[PBE0-D3(BJ)] gaseous GaMe2(CH2tBu): permanent dipole moment = 0.09 D, orbital energy of the HOMO = -7.05 eV, theoretical E_LUMO − E_HOMO = 6.55 eV, E_ZPVE = 577.2 kJ/mol, standard-state entropy at 298 K = 476 J/(mol K), harmonic frequency of the mode with the highest IR intensity = 3115 1/cm
[ωB97M-V//ωB97X-D3(BJ)] ionizing collision of an electron with a free ZnBrI molecule producing ZnI + Br⁺ + 2e (remark: not checked against measurements): thermodynamic threshold energy at 0 K = 15.44 eV
[LAK on r2SCAN geometries] a-In–Ga–Zn–O with cation ratio In:Ga:Zn = 1:3:2, Zn atom (bonded to 4 O; 3.35 Å from the defect) at interstitial H (charge -1; as a hydroxyl; nearest metals Zn at 2.6 Å, In at 2.6 Å, In at 2.7 Å, Ga at 3.0 Å and Ga at 3.1 Å) (remark: such values missed their lab check; a learned potential made the glass; metals trap two of the electrons, and in HSE06 such forms are almost never as stable as charge +1): ⁶⁷Zn C_Q = 25.6 MHz
[a mean-field microkinetic model on optB88-vdW//rev-vdW-DF2 (worse than guessing on published processes)] thermal ALD of Al3Ti on Al-terminated Al3Ti(110) from TiI4, then AlH3(N(CH3)3), doses: 10 Pa for 2 s then 100 Pa for 10 s, with 5 s purges (remark: this model missed its lab check; some by-products' volatility is assumed; saturation is unsure, as dense layers rebuild the surface; the cycles deposit an excess of the co-reactant's metal, off the film's composition, with solid TiN favoured; the amount may depend on the film's assumed reach; the co-reactant alone keeps depositing its own metal): net growth per cycle (GPC) of Al at 400 °C = 34000 atoms/nm², net growth per cycle (GPC) of Ti at 400 °C = 0.32 atoms/nm²
[RPBE//rev-vdW-DF2] the reaction Ru(Me-amd)2(CO)2(g) → Ru(s) + 2 CH3NC(CH3)NCH2(g) + 2 CO(g) + H2(g), Me-amd: N,N'-dimethylacetamidinate (remark: this method missed its lab check, putting depositions too far uphill): electronic energy of reaction = 3.76 eV, free energy of reaction, ΔG_r, at 200 °C and a partial pressure of 1 bar for each gas = 0.52 eV, free energy of reaction, ΔG_r, at 300 °C and a partial pressure of 1 bar for each gas = -0.05 eV, free energy of reaction, ΔG_r, at 400 °C and a partial pressure of 1 bar for each gas = -0.63 eV
[r2SCAN+rVV10 on rev-vdW-DF2 geometries] pristine m-HfO2(001), ordered monolayer of the thiol C2H6S (R-SH → RS* + H*, R = ethyl, H* on a surface anion), grafting density 2.53 molecules/nm², 2 per simulation cell (remark: not checked against measurements): ΔE_rxn per molecule (vs uncoated surface + gas, negative if favourable) = -2.06 eV
[r2SCAN+rVV10] amorphous Al2O3 with 7.2 F per nm², top Al atom (originally bonded to 2 O and 2 F) carrying 1 NMe2 (the surface has 1 F fewer), 1.11 nm² cell (remark: one patch of a glass that a learned potential made; the surface is metastable, as it has a lower form): q_Bader(Al) = 2.56 e, total Bader charge on the ligands = -0.79 e, outward movement of the Al atom = 0.03 Å, shortest Al-surface bond distance, d_min = 1.78 Å, residual coordination number of the Al atom to the surface = 3
[r2SCAN meta-GGA] aluminum- and scandium-doped Pca2_1 ZrO2 with the two dopants on 6.25% and 6.25% of the cation sites respectively and 3.12% of the O sites vacant for charge compensation, fully relaxed (zero stress), one Zr28Al2Sc2O62 SQS realization, single ferroelectric domain, Voigt axes 1 ∥ long lattice vector and 3 ∥ P counted from fluorite (remark: not checked against measurements; the polar phase is strongly distorted; a more distorted form of the stress-free polar phase is lower): C44 = 68 GPa, C55 = 45 GPa, C66 = 85 GPa
[HSE06 ΔSCF on r2SCAN geometries] a-InGaZnO4 (cooling rate 270 K/ps), Ga atom (neighbours O at 1.88, 1.94, 2.02 and 2.05 Å; H at 1.59 Å; nearest metal Ga at 3.02 Å; 1.59 Å from the defect) at an O vacancy holding one H (charge -1; as H on metal; the missing O was bonded to 2 In and 2 Ga; nearest metals Ga at 1.8 Å, Ga at 2.3 Å, In at 2.5 Å, Zn at 3.4 Å and In at 3.5 Å) (remark: not checked against measurements; a learned potential made the glass; the structure isn't a minimum in HSE06; it may ionize in a larger cell; metals trap two of the electrons, and in HSE06 such forms are almost never as stable as charge +1; includes a lasting rearrangement of the glass; without the cell's charged background, about 0.2 eV higher per unit of positive charge): ΔE_B(Ga 2p) with respect to the pristine-film Ga average = -0.19 eV
[RPBE] Cu diffusion along the symmetrical [1-10] tilt boundary (Σ = 3, (112) boundary plane) in face-centred cubic Al (remark: the same calculation in r2SCAN missed its lab check): relative energy of substitutional Cu, referenced to the most stable Cu state there = 0.00 eV, energy of the Cu_Al–V_Al pair relative to the most stable Cu state there = 0.35 eV, E(Cu interstitial or interstitialcy) − E(most stable Cu state there) = 0.08 eV
[r2SCAN meta-GGA] molybdenum at the Σ3 (112)[1-10] symmetric tilt grain boundary in fcc rhodium, 1 solute atom per 0.71 nm² (remark: this method missed its lab check): E_seg,min (from a bulk Rh substitutional site, negative if bound) = 0.06 eV
[RPA+rSE@PBEsol//r2SCAN+rVV10] HCl on clean hexagonal La2O3(0001), not dissociated, surface concentration 0.83E14 cm-2 (remark: not checked against measurements; at best metastable, as a reacted form is lower in r2SCAN+rVV10): adsorption energy (negative if bound) = -0.26 eV
[r2SCAN on HSE06 geometries] hafnon (HfSiO4), interstitial hydrogen atom adjacent to the oxygen vacancy (H_i–V_O), charge 0, spin 1/2, about Cs symmetry, nucleus: Hf with 7 O at 2.12 to 2.25 Å, with the most spin (remark: this charge is never the stable one): net spin within the atom's Voronoi cell = 0.301 electrons
[ωB97X-D3(BJ)] gaseous i-Si4H10, name: isotetrasilane: centre-to-ligand Si–H distance = 1.491 Å, Si-Si distance (center to ligand) = 2.324 Å, H-Si-Si angle (at the central atom) = 110 degrees, Si-Si-Si angle (at the central atom) = 109 degrees
[B3LYP-D4/C-PCM with no outer waters] aqueous-phase [Ga(NH3)5(H2O)]3+, octahedrally coordinated, singlet spin state: highest vibrational wavenumber in the harmonic approximation = 3808 1/cm
[DFT (PBEsol)] polar orthorhombic (Pca21) HfO2 with Gd on 6.25% of the cation sites and compensating vacancies on 1.56% of the O sites, (001) film at -1% biaxial strain, one quasi-random Hf30Gd2O63 cell (remark: not checked against measurements): lattice parameter a = 5.194 Å, unit-cell dimension along the b axis = 4.986 Å, lattice constant c = 5.109 Å
[PBEsol + Landauer transport] bcc Mo(110) / D022 Al3Hf(112) junction, layers bottom-up, 12:3 surface cells, max. strain 0.8%, close-packed directions parallel (remark: the same calculation in r2SCAN missed its lab check on sharp joins of pure metals; an idealized interface): resistance-area product = 1.79 fΩ m², mean probability of electron backscattering into the lower Mo for incidence from that side = 73.9 %, mean backscattering probability for electrons from the upper Al3Hf = 36.6 %, Landauer conductance per unit area = 0.3087 ×10¹⁵ S/m²
[r2SCAN with spin–orbit coupling + Boltzmann transport with a constant mean free path] AlCuY (P-62m, No. 189), r²SCAN geometry (remark: the same calculation in r2SCAN missed its lab check): ordinary Hall effect (OHE) coefficient in a weak a-axis magnetic field at 295 K (negative for electrons) = 1.35 ×10⁻¹⁰ m³/C, weak-field ordinary Hall constant at 295 K for a c-axis field (positive if hole-like) = 0.798 ×10⁻¹⁰ m³/C, ordinary ⟨R_H⟩ (295 K, B → 0, orientation average) = 1.16 ×10⁻¹⁰ m³/C
[LAK on r2SCAN geometries] a-In–Ga–Zn–O with cation ratio In:Ga:Zn = 2:1:2, O atom (bonded to 2 In, 1 Ga and 1 Zn; to 2 In and 2 Zn without the defect; 3.59 Å from the defect) at interstitial H (charge +1; as a hydroxyl; nearest metals Ga at 2.3 Å, Zn at 2.4 Å, Ga at 2.5 Å, Ga at 2.9 Å and In at 3.3 Å) (remark: such values missed their lab check; a learned potential made the glass; includes a lasting rearrangement of the glass): ¹⁷O C_Q = 3.35 MHz
[PBE0-D3(BJ)//ωB97X-D3(BJ)] the gas-phase dissociative electron attachment e⁻ + Zr(OiPr)2 → Zr(OiPr) + OiPr⁻ (remark: not checked against measurements; a ground state's spin is unsure): thermodynamic threshold energy at 0 K = 3.34 eV
[r2SCAN+rVV10] GaN(10-10) surface with one OH on every surface Ga atom and one H on every surface N atom, etch step *Ga + *OH + HBr(g) → *Ga-Br + H2O(g) (HBr turning OH into H2O), periodic slab with a lateral area of 0.99 nm² (remark: the saddle covers only a later part of the step): Ga-Br distance at the transition state (a bond that the reaction forms) = 2.56 Å, O-H distance at the transition state (a bond that the reaction forms) = 0.97 Å, scissile Br–H bond length in the transition structure = 2.32 Å, scissile O–Ga bond length in the transition structure = 2.49 Å
[r2SCAN meta-GGA] (21-30) 180° domain wall in wurtzite ZnS, an IDB* broken by a kink at every 2.5 cells, which steps forward by shifting these kinks along (remark: not checked against measurements): DW energy = 177.5 mJ/m², barrier to domain-wall propagation by one step, whole wall moving together = 86.7 mJ/m², difference in polarization between the domains on either side of the wall = 127.2 μC cm⁻²
[r2SCAN+rVV10] pristine Cu(111), reaction Hf(NMe2)4 → C8H23HfN4* + H* (by C-H scission; Hf(NMe2)4 = tetrakis(dimethylamido)hafnium) at a full inhibitor layer of 1,2,4-triazole (bound by triazole → C2H2N3* + ½ H2; 5.4 per nm²), less one molecule per cell,, lateral cell area: 1.48 nm² (remark: the inhibitors move aside, over an unknown barrier): d(C–H) of the reacting pair at the TS = 1.51 Å, d(H–Cu) of the reacting pair at the TS = 1.74 Å, d(C–Cu) of the reacting pair at the TS = 2.82 Å
[scalar-relativistic ωB97M-V] an isolated pair of neutral Be and Cr atoms, lowest electronic state found, classical scattering by the repulsive part of the potential, by centre-of-mass energy (remark: not checked against measurements): momentum-transfer cross section at 100 eV = 1.69 Å², momentum-transfer cross section at 300 eV = 0.893 Å², momentum-transfer cross section at 1000 eV = 0.364 Å², momentum-transfer cross section at 3000 eV = 0.141 Å²
[transition-state theory on r2SCAN+rVV10] amorphous SiO2 with 4.1 OH per nm², reaction C2H3O2* + NH3 → AcOH + NH2* at a full inhibitor layer of acetic acid (bound by AcOH + OH* → C2H3O2* + H2O; 3.4 per nm²), 1.45 nm² cell, gas at 10 Pa (remark: this method missed its lab check on layers' densities and losses; one patch of a glass that a learned potential made; the slab has a lower form): Arrhenius activation energy for desorption of the gaseous product at 250 °C = 0.50 eV, log10 of the pre-exponential factor for product desorption in s⁻¹ at 250 °C = 16.8, 250 °C desorption rate constant of the gaseous product, as log10(k/s⁻¹) = 12.0
[harmonic transition-state theory on optB88-vdW//rev-vdW-DF2] the reaction CH3C(CH2)OH* → CH2C(CH2)OH* + H* on Ni(111) (remark: the same calculation in rev-vdW-DF2 missed its lab check on barriers): log10 k_fwd (s⁻¹) at 200 °C = 5.9, log10 k_fwd (s⁻¹) at 300 °C = 7.1, log10 k_fwd (s⁻¹) at 400 °C = 8.0, log10 of the reverse rate coefficient in s⁻¹ per surface site at 300 °C, for unit coverages of the reacting species = 5.6, common logarithm of the reaction probability per molecule striking the surface from the gas at 300 °C = -1.1
[scalar-relativistic r2SCAN] I + Ba system (two neutral atoms in free space), lowest unrestricted SCF solution located: ⟨S²⟩ value at R = 2.4 Å = 0.75, ⟨S²⟩ value at R = 2.6 Å = 0.75
[one-shot HSE06 on r2SCAN+rVV10 orbitals and geometries] a free-standing (101) film of 6 cation layers cut from tetragonal (P42/nmc) HfO2, indexed on a 3.6 × 3.6 × 5.2 Å cell, bare, doped with 1 Ti for Hf per 45 Å² cell, dopants in the second cation layer (remark: not checked against measurements; the doped film is only metastable): dopant solution energy (rutile TiO2 consumed, monoclinic HfO2 formed) = 0.108 eV per Ti
[r2SCAN+rVV10] bare Mo(110), Cl atom (in Cl4W; bonded to W, and to 2 Mo of the surface) of the adsorbed product of the step WCl5 → WCl4* + Cl*, coverage 0.89 per nm² (remark: the product may have lower forms): r(Cl-W) = 2.54 Å, distance from Cl to the nearest surface Mo atom = 2.56 Å, distance from Cl to the farthest surface Mo atom bonded to it = 2.76 Å, vertical position with respect to the top non-H surface atom prior to adsorption = 2.3 Å
[RPBE on rescaled rev-vdW-DF2 geometries] Ta_Si in IrSi(011) (Si-terminated, top-plane site), lattice parameters b < a < c (remark: the same calculation in rev-vdW-DF2 missed its lab check on pure metals): Ta-for-Si substitution energy vs. solid tantalum and silicon = 1.40 eV
[B2GP-PLYP-D3(BJ)//ωB97X-D3(BJ)] the gas-phase dissociative ionization e⁻ + H2S → SH⁺ + H + 2 e⁻ (remark: not checked against measurements): thermodynamic threshold energy at 0 K = 14.02 eV
[r2SCAN+rVV10] hydroxylated MgO(111), with 13.1 bridging OH per nm², gain peak (mostly the O-H stretch of weakly hydrogen-bonded OH bonded to Hf and three Mg) in the infrared difference spectrum (after less before, reacting groups only, field normal to the surface, 20 cm-1 line width) of the step O-H* + HfCl4 → O-HfCl3* + HCl, lateral cell size 0.9 nm² (remark: not checked against measurements; the product may have lower forms): IR band strength gained per cell, quoted for a single line with the same peak height = 3.5 km/mol